DFT results

## orthorhombic BrF₃K₂Pd (space group #28)
DFT-HSE06 results
calculated band gap: 3.28 eV

## rhombohedral MgS₂ (space group #166)
HSEsol results
calculated band gap: 2.07 eV

## K3CrTe3 (space group P63/mcm)
DFT-r2SCAN results
calculated band gap: 0.53 eV

## trigonal Ba₄La₂SiTe₅ (space group #164), start: r²SCAN
GW (G0W0@r2SCAN) results
calculated band gap: 0.70 eV

## triclinic Cs₆Pb₇Tl₂ (space group #1)
DFT-HSE06 results
calculated band gap: 0.94 eV

## trigonal As₂Ca₄Mn₂Te₃ (space group #164)
DFT-r2SCAN results
calculated band gap: 0.81 eV

## tetragonal AgBr₆NaRb₂ (space group #87)
DFT-HSE06 results
calculated band gap: 0.97 eV

## tetragonal AgHoSe₂ (space group #113), permittivity: PBEsol
an optimally tuned hybrid with PBEsol's permittivity results
remark: 4f levels left out
calculated band gap: 2.12 eV

## cubic CsKO (space group #216)
r2SCAN+rVV10 results
calculated band gap: 2.02 eV

## LaGdBe2O5 (space group P-1)
DFT-r2SCAN results
calculated band gap: 4.10 eV

## tetragonal ordered In₀.₅Al₀.₅F₂ (space group #113)
r2SCAN+rVV10 results
calculated band gap: 3.29 eV

## chalcopyrite AlCuSe₂ (space group #122)
r2SCAN+rVV10 results
calculated band gap: 1.52 eV
experiment: band gap = 2.67 eV (direct)